| Compound | System | Functional | Remark | Average ICOHP of the intact Ge–Ge back bonds before surface modification, for a lifted surface Ge that binds 2 added Cl [eV] | Average ICOHP per intact back bond to Ge on the modified surface (raised surface Ge coordinated by 2 added Cl) [eV] |
|---|---|---|---|---|---|
| Ge(100)-(2×1), with one H on each dimer atom, after adsorbing 3.1 HCl per nm² | 1.28 nm² cell | r²SCAN+rVV10 | a rebuilt layer, which a real surface needn't reach; from a provisional projection | -4.79 | -5.32 |